Computed values

r2SCAN+rVV10 gives orthorhombic Cs2MgCl4 (Pnma) a modulus of rigidity (G) of 6.8 GPa, a tensile modulus of 17.8 GPa, a Poisson ratio (ν) of 0.30, a density of 3.08 g/cc, an incompressibility K of 14.4 GPa and an elastic anisotropy index Aᵁ of 0.50. DFT-r2SCAN gives Y8P3NSe4 (R-3m) a modulus of rigidity (G) of 61.5 GPa, a tensile modulus of 150 GPa, a Poisson ratio (ν) of 0.22, a density of 5.26 g/cc, an incompressibility K of 90.8 GPa and an elastic anisotropy index Aᵁ of 0.49. DFT-r2SCAN predicts that ZrTi3Ir4 (P4/mmm) has a modulus of rigidity (G) of 91.7 GPa, a tensile modulus of 242 GPa, a Poisson ratio (ν) of 0.32, a density of 13.3 g/cc, an incompressibility K of 226 GPa and an elastic anisotropy index Aᵁ of 0.17. DFT-r2SCAN predicts that benavidesite (Pb4MnSb6S14) has a modulus of rigidity (G) of 13.3 GPa, a tensile modulus of 34.6 GPa, a Poisson ratio (ν) of 0.30, a density of 5.42 g/cc, an incompressibility K of 28.2 GPa and an elastic anisotropy index Aᵁ of 0.67. Experiment gives Pb4MnSb6S14 (P21/c) a density of 5.612 g/cm³ (monoclinic, calculated from X-ray cell). DFT-r2SCAN gives trigonal La3ScAl2O9 (P-3m1) a modulus of rigidity (G) of 119 GPa, a tensile modulus of 296 GPa, a Poisson ratio (ν) of 0.25, a density of 6.30 g/cc, an incompressibility K of 194 GPa and an elastic anisotropy index Aᵁ of 0.01. DFT-r2SCAN predicts that tetragonal Mn4N3 (I4/mmm) has a modulus of rigidity (G) of 101 GPa, a tensile modulus of 244 GPa, a Poisson ratio (ν) of 0.21, a density of 6.14 g/cc, an incompressibility K of 140 GPa and an elastic anisotropy index Aᵁ of 0.06. DFT-r2SCAN gives tetragonal La2Pd3AuSi4 (P-4m2) a modulus of rigidity (G) of 57.8 GPa, a tensile modulus of 151 GPa, a Poisson ratio (ν) of 0.30, a density of 8.08 g/cc, an incompressibility K of 128 GPa and an elastic anisotropy index Aᵁ of 0.42. r2SCAN+rVV10 gives K2PtCl4 (P4/mmm) a modulus of rigidity (G) of 10.3 GPa, a tensile modulus of 25.9 GPa, a Poisson ratio (ν) of 0.25, a density of 3.52 g/cc, an incompressibility K of 17.4 GPa and an elastic anisotropy index Aᵁ of 0.25. In the lab, it shows a density of 3.38 g/cm³ (tetragonal, 298 K). r2SCAN+rVV10 gives orthorhombic HfGeTe4 (Cmc21) a modulus of rigidity (G) of 20.8 GPa, a tensile modulus of 50.5 GPa, a Poisson ratio (ν) of 0.21, a density of 7.11 g/cc, an incompressibility K of 25.9 GPa and an elastic anisotropy index Aᵁ of 0.98. As measured, HfGeTe4 (Cmc21) has a density of 7.35 g/cm³ (orthorhombic, 113 K, X-ray density). DFT-r2SCAN gives orthorhombic La2Rh3Al5 (Ibam) a modulus of rigidity (G) of 38.5 GPa, a tensile modulus of 103 GPa, a Poisson ratio (ν) of 0.34, a density of 6.26 g/cc, an incompressibility K of 108 GPa and an elastic anisotropy index Aᵁ of 0.52. DFT-r2SCAN gives Y7Cu2Te2 (Imm2) a modulus of rigidity (G) of 32.2 GPa, a tensile modulus of 81.9 GPa, a Poisson ratio (ν) of 0.27, a density of 5.56 g/cc, an incompressibility K of 59.9 GPa and an elastic anisotropy index Aᵁ of 0.15. r2SCAN+rVV10 predicts that monoclinic Ba8IrZn2 (C2/m) has a modulus of rigidity (G) of 4.4 GPa, a tensile modulus of 11.6 GPa, a Poisson ratio (ν) of 0.33, a density of 4.31 g/cc, an incompressibility K of 11.0 GPa and an elastic anisotropy index Aᵁ of 2.7.